When Ta(NtBu)(NEt2)3 adsorbed on a free monolayer of WSe2 (molecular adsorbate, areal density 0.66 nm⁻²) is calculated with r2SCAN+rVV10 (remark: not checked against measurements), the adsorption energy (negative if bound) is -1.01 eV. We ran r2SCAN+rVV10//rev-vdW-DF2 on the reaction of adsorbed MoOCl$_4$ with adsorbed SiI$_3$ to adsorbed MoOCl$_3$ and adsorbed SiClI$_3$ on Mo/Si-terminated tetragonal MoSi$_2$(110) (remark: the same calculation in rev-vdW-DF2 missed its lab check; close to its periodic image, so may depend on the cell's size) and found that its ΔE‡ from the separately adsorbed reactants is 0.95 eV. When Al(CH3CH(CH2)CH3)Br adsorbed on Al-terminated D023-ZrAl3(110) is calculated with rev-vdW-DF2 (remark: this method missed its lab check), the E$_f$ (vs. Al(s), HBr(g), CH$_4$(g), H$_2$(g)) is 0.04 eV. We ran HSE06 on silicon in an interstitial position (Si$_{i}$) in alpha-niobium dioxide (remark: this charge state isn't settled) and found that its shortest Si–O bond length, q = +4 is 1.68 angstrom. We ran PBE0-D3(BJ)/SMD//B3LYP-D4 on the Sn(OH)$_3$-NHSn(OH)$_3$ + HF$_2$⁻ reaction in water (Sn–N cleavage, cluster model of an oxidized Sn nitride surface) (3 additional explicit water molecules, 1 M etchant, pathway in which the metal first binds the incoming group) (remark: this method missed its lab check; the change with temperature is unreliable; the metal has fewer neighbors than in many solids, so may react far more easily than its film; the metal may hold too few waters; ωB97M-V's barriers on metals are below measured ones; forms with a further bridge, which can be much lower, were left out) and found that its lg(k/s⁻¹) per bond from Eyring theory at 80 °C and c(etchant) = 1 mol/L is 2.4. We ran rev-vdW-DF2 on the band of the O-H stretch of hydrogen-bonded OH bonded to Si (the lower in wavenumber of 2 such; one mode per cell) at the reacting site after the step O-H* + Hf(NMe2)4 → O-Hf(NMe2)3* + HNMe2 on β-Si$_3$N$_4$(0001) functionalized with OH at 6.0/nm² and NH at 6.0/nm² (in-plane cell area of 1.5 nm²) (remark: the product may have lower forms) and found that its mean length of the bonds involved in the stretch is 0.993 angstrom. We ran HSE06 on technetium substituting for tin (Tc$_{Sn}$) in tetragonal rutile tin dioxide (charge +1, spin 1, about C2h symmetry, nucleus: Sn with 6 O at 2.05 to 2.13 Å, 3.2 Å from the atom with the most spin, mean of 2 alike) (remark: the isotropic part lacks core polarization) and found that its isotropic ¹¹⁹Sn hyperfine coupling constant A$_{iso}$ is -302 MHz and its anisotropic ¹¹⁹Sn hyperfine coupling constant b (A∥ = a + 2b) is -7.93 MHz. We ran r2SCAN with a full core hole on an O atom (neighbours Zn at 1.98 Å (which has 4 O), Zn at 2.11 Å (3 O), In at 2.13 Å (6 O), In at 2.16 Å (5 O); 2.82 Å from the defect) at an O vacancy (charge 0; the missing O was bonded to 2 In and 1 Zn; nearest metals Zn at 1.7 Å, In at 1.8 Å, In at 2.3 Å, Ga at 3.2 Å and Ga at 3.2 Å) in InGaZnO$_4$ (amorphous, quench rate = 270 K/ps) (remark: such values missed their lab check; a learned potential made the glass) and found that its defect-induced shift of the same atom's O K-edge onset is -0.30 eV and its O K-edge XAS centroid shift vs. the same atom in the defect-free structure is -0.01 eV. We ran r2SCAN on the silicon-manganese pair (Si$_{Ga}$–Mn$_{Ga}$) in gallium nitride (GaN) (charge +1, Cs symmetry, local vibrational mode: the 7th highest of 8, in a phonon gap) and found that its fraction of the mode's kinetic energy localized on the defect's Si atom is 0.40, its modal KE fraction (N neighbour, 1.75 Å from defect Si) is 0.11, its fractional contribution to the mode kinetic energy from a Mn atom in the neighbourhood of the defect is 0.07, its mode kinetic energy fraction on N at 1.78 Å from the defect Si atom (higher value of 2 such neighbors) is 0.07, its proportion of the vibrational mode's kinetic energy carried by an N neighbour 1.78 Å away from the Si of the defect (lesser share of 2 such neighbours) is 0.06 and its modal KE fraction (N neighbour, 1.79 Å from defect Si) is 0.05. We ran r2SCAN+rVV10 on cation–anion codoped Pca2₁ ZrO$_2$ (La on 6.25% of cation sites, Cl on 3.12% of anion sites) (zero stress, one Zr$_{30}$La$_2$O$_{62}$Cl$_2$ special quasirandom structure (SQS)) (remark: not checked against measurements) and found that its lattice parameter a is 5.334 angstrom, its b is 5.128 angstrom and its unit-cell parameter c is 5.146 angstrom. We ran r2SCAN on the hydrogen-sodium pair (H$_{i}$–Na$_{Cu}$) in copper(I) oxide (Cu$_2$O) (Pn$\bar{3}$m) (charge +1, C1 symmetry, local vibrational mode: the highest of 6, mainly a stretch of O-H) (remark: the structure may be metastable in r2SCAN; the neighbours' giving way would lower it by roughly 2%) and found that its ν$_{anh}$(0→1) of the uncoupled mode is 3101 cm^-1, its first-overtone band position including anharmonicity is 5897 cm^-1, its anharmonically corrected fundamental band position after H-to-D exchange is 2314 cm^-1, its anharmonic H/D frequency ratio is 1.340 and its relative frequency shift due to anharmonicity Δν$_{anh}$/ν$_{harm}$ is -7.9 %. We ran DD-RSH-CAM on palladium substituting for silicon (Pd$_{Si}$) in zircon-type hafnium silicate and found that its shortest Pd–O bond length, q = -4 is 1.97 angstrom and its magnitude of the Pd displacement from its lattice site for defect charge -4 is 0.85 angstrom. We ran HSE06 ΔSCF on r2SCAN+rVV10 geometries on an O atom (in CH3O3S; bonded to S; one of 2 alike) of the adsorbed product of the step OH* + MeSO3H → O3SMe* + H2O on a-SiO$_2$ functionalized with OH at 4.1 groups/nm² (adsorbed at a surface density of 0.69 × 10¹⁴ per cm²) (remark: not checked against measurements; one small patch, and a learned potential made the glass; the surface is metastable, as it has a lower form; the product may have lower forms) and found that its ΔBE(O 1s) relative to gas-phase MeSO3H (O bonded to S) is -0.22 eV. We ran a mean-field microkinetic model on r2SCAN+rVV10//rev-vdW-DF2 (worse than guessing on published processes) on thermal ALD of Cu on Cu(111) from Cu(hfac)2, then O2 (doses: 10 Pa for 2 s then 100 Pa for 10 s, with 5 s purges, hfac: hexafluoroacetylacetonate) (remark: this model missed its lab check; the growth of metal is probably false, as such processes give oxides; the precursor already loosens a ligand as it lands; the model has no sink for the precursor's carbon, so any that stays limits growth; saturation is unsure, as dense layers rebuild the surface; no growth of Cu, with solid C favoured; that may be false, as this functional puts deposition too far uphill) and found that its net Cu deposition per ALD cycle at 100 °C is 0.00 atoms/nm², its net Cu deposition per ALD cycle at 200 °C is 0.00 atoms/nm² and its net Cu deposition per ALD cycle at 300 °C is 0.00 atoms/nm². We ran harmonic transition-state theory on r2SCAN+rVV10//rev-vdW-DF2 on the reaction SiH2I2* → SiH2I* + I* on Si-terminated Mo3Si(110) precovered with 3.0 CO per nm² (1.35 nm² cell) (remark: the same calculation in rev-vdW-DF2 missed its lab check on clean surfaces' barriers) and found that its common logarithm of the reaction probability per surface collision from the gas phase at 300 °C, layer blocking not included is 0.0. When the Si vacancy near the interface of a SiO$_2$ layer on 4H-SiC(1$\bar{1}$00) (depth 1.0 Å on the 4H-SiC side of interface 1, 3C+1O coordination) is calculated with HSE06 (remark: one site in one model; the defect moves or rebonds away from this site), the net spin magnetic moment in charge state +1 is 1 Bohr magnetons, the minimum C–C distance across the vacancy (q = +1) is 1.55 angstrom and the Hirshfeld spin on the main spin-bearing atom, C, q = +1 is 0.54 Bohr magnetons. We ran r2SCAN on aluminum nitride (AlN) (F$\bar{4}$3m) (under uniaxial tension along [110], all other stress components relaxed) (remark: not checked against measurements) and found that its engineering strain at the peak of the tensile stress–strain curve is 18.6 %. When a t-Hf$_{0.5}$Zr$_{0.5}$O$_2$ (101) slab in vacuum (P42/nmc, 6 cation layers) (indexed on a 3.6 × 3.6 × 5.2 Å cell, Hf and Zr in alternate planes, 1×2 cell, bare, doped with 1 Si for Hf per 90 Å² cell, dopants in the second cation layer at the face with the lower vacuum level before doping) is calculated with PBEsol on r2SCAN+rVV10 geometries (remark: the same calculation in r2SCAN+rVV10 missed its lab check), the E$_{seg}$(Si) relative to a mid-film site (negative means segregation is preferred) is -0.102 eV per Si. We ran optB88-vdW//rev-vdW-DF2 on CH$_3$C(C)O(ads) → CH$_3$CC(ads) + O(ads) on RhSi(011) (MnP structure, b < a < c), Si termination, Si precoverage 15.2 nm⁻² (in-plane cell area 1.58 nm²) (remark: not checked against measurements; the surface itself rearranges) and found that its reaction energy with each species adsorbed separately is -0.75 eV. When chlorine substituting for oxygen (Cl$_{O}$) in PZT 50/50 (Pb$_2$ZrTiO$_6$) (R3m) (9b site, 1 Ti and 1 Zr neighbors at an average distance of 2.05 Å, chemical potentials set to those of the pure elements) is calculated with HSE06 (remark: not checked against measurements), the formation energy at the VBM for charge state +1 is 0.05 eV. We ran rev-vdW-DF2 on SiH$_2$CH$_3$/IrSi(011) (b < a < c setting, Si-terminated) with 8.9 Cl/nm² preadsorbed (in-plane cell area 1.57 nm²) and found that its net Bader charge of the adsorbate is 0.61 e, its work-function difference between the surface with and without the adsorbate is -0.24 eV and its highest adsorbate normal-mode frequency (harmonic approximation) is 3080 cm^-1. We ran DD-r2SCAN on technetium substituting for indium (Tc$_{In}$) in indium phosphide (InP) (spin magnetic moments of 2 and 1 μB in charge states +2 and +1, respectively) (remark: such values missed their lab check) and found that its vertical transition energy for radiative electron capture, initial charge state +2 is 1.24 eV, its vertical optical ionization energy, electron to the conduction band, initial charge state +1 is 1.44 eV and its vertical absorption energy for exciting a valence band electron to the defect at charge +2 is 0.24 eV. We ran r2SCAN ΔSCF on the fluorine-beryllium pair (F$_{O}$–Be$_{Ga}$) in β-gallium(III) oxide (C2/m) (charge 0, on the Ga site with 4 O at 1.84 to 1.87 Å and the O site with 3 Ga at 1.84 to 1.94 Å, atom: F with 2 Ga at 2.02 Å, 1 Be at 2.31 Å and 1 O at 2.59 Å, part of the defect) (remark: such values missed their lab check, which had only other elements) and found that its F 1s core-level shift with respect to F_O in the +1 charge state is -1.34 eV, its initial-state contribution to the F 1s core-level shift relative to substitutional F on the O site in charge state +1 is -1.39 eV and its F 1s XPS shift due to final-state effects (referenced to fluorine substituting for oxygen in the +1 charge state) is 0.05 eV. We ran DD-PBE0 on r2SCAN geometries on an extra Ni atom in amorphous Al3O3N (mean over cells' lowest sites) (remark: not checked against measurements; a learned potential made the glass) and found that its triple donor level (3+/2+) above E$_v$ is 1.20 eV, its double donor level (2+/+) above E$_v$ is 2.81 eV, its donor level (+/0) above E$_v$ is 4.12 eV and its acceptor level (0/-) above E$_v$ is 4.89 eV. We ran PBEsol on HSE06 geometries on the vacancy-gallium pair (V$_{O}$–Ga$_{Zr}$) in monoclinic zirconium dioxide (P2$_1$/c) (charge -2, spin 1/2, on the O site with 3 Zr at a mean 2.09 Å, about C1 symmetry, nucleus: O with 4 Zr at 2.14 to 2.28 Å, 2.21 Å from the atom with the most spin) and found that its isotropic hyperfine parameter a for ¹⁷O is 0.95 MHz, its ¹⁷O dipolar hyperfine coupling T (A∥ = a$_{iso}$ + 2T) is -5.30 MHz, its nuclear quadrupole coupling constant of ¹⁷O is -0.39 MHz and its spin density integrated over the atom's Voronoi cell is 0.061 electrons. We ran r2SCAN molecular dynamics on one impact of a neutral 25 eV He atom on bare W(100) (incident along the normal, on a line that passes 1.45 Å from W at the top and 1.70 Å from W at the top, slab at 0 K, depths below the host's highest atom, negative above it) (remark: one trajectory, not a mean) and found that its slab KE at t = 0.4 fs is 0.00 eV, its slab KE at t = 2.3 fs is 0.00 eV, its slab KE at t = 4.1 fs is 0.00 eV, its slab KE at t = 6 fs is 0.00 eV, its slab KE at t = 8 fs is 0.00 eV and its slab KE at t = 10.1 fs is 0.03 eV. When the third transition state in the aqueous cleavage of the Si-N bond of SiF3-N(SiH3)2 (a cluster model of silicon nitride) by acid hydrolysis with H3O⁺ (2 further explicit waters, etchant at 1 mol/L, associative path; at this point: H transfer) is calculated with B3LYP-D4/C-PCM, the Si–N_LG distance (LG: leaving group) is 1.980 angstrom and the imaginary frequency magnitude is 371 cm^-1. When a Zn atom (neighbours O at 1.92, 2.05 and 2.12 Å; H at 1.63 Å; nearest metal Zn at 2.95 Å; 1.63 Å from the defect) at an O vacancy holding one H (charge +1; as H on metal; the missing O was bonded to 4 Zn; nearest metals Zn at 1.8 Å, Zn at 1.9 Å, Zn at 2.6 Å, Zn at 2.7 Å and Zn at 3.1 Å) in amorphous gallium zinc oxide with an atomic Ga:Zn ratio of 1:5 is calculated with r2SCAN ΔSCF (remark: not checked against measurements; a learned potential made the glass; without the cell's charged background, about 0.2 eV higher per unit of positive charge), the zinc 2p core-level binding energy minus its mean value in the film without defects is 0.77 eV. When the fluorine-boron pair (F$_{i}$–B$_{Si}$) in 4H-silicon carbide (4H polytype, charge -1, spin 1/2, on the quasi-cubic site of Si, about C1 symmetry, nucleus: B with 1 F at 1.39 Å and 3 C at 1.71 to 1.72 Å, part of the defect, 3.22 Å from the atom with the most spin) is calculated with HSE06 (remark: this charge is never the stable one; in a test radical the isotropic part was over 25% off the all-electron value), the isotropic ¹¹B hyperfine coupling constant is 3.10 MHz and the b(¹¹B) (A∥ = a + 2b) is 2.49 MHz. When an O vacancy with added NH near the interface of amorphous ZrO$_2$ on amorphous Al$_2$O$_3$ (0.1 angstroms inside the Al$_2$O$_3$ (amorphous) from interface 1) is calculated with HISS (remark: one site in one model; includes a wider rearrangement of the stack; a lower structure may be missing; not checked against measurements), the passivation reaction energy, atom exchange with N$_2$ and H$_2$ molecules, negative for an exothermic reaction, with the Fermi level at mid-gap of amorphous ZrO$_2$ is -0.14 eV and the passivation reaction energy using NH$_3$ as the source and giving off H$_2$ (negative for exothermic), with E$_F$ at mid-gap of amorphous ZrO$_2$ is 1.08 eV. We ran r2SCAN-D4/SMD//B3LYP-D4 on NH$_3$-assisted hydrolysis of the B-O bond in B(OH)F-OSi(OH)$_3$ (a borosilicate glass cluster model) in aqueous solution (3 added explicit waters, c(etchant) = 1 mol/L, along the associative path) (remark: this method missed its lab check; in ωB97M-V/SMD it lies below a neighboring minimum, so is no barrier from that side) and found that its ΔG of TS2 vs. separated reactants (H transfer, 25 °C) is -16.2 kJ mol⁻¹. When the bismuth–vacancy pair (E center) (V$_{Si}$–Bi$_{Si}$) in silicon (Si) (charge +1, spin 1, about Cs symmetry, nucleus: Si with 3 Si at 2.34 to 2.35 Å, with the most spin, mean of 2 alike) is calculated with DD-PBE0 on HSE06 geometries (remark: the ground state is unsure), the spin density integrated over the atom's Voronoi cell is 0.393 electrons.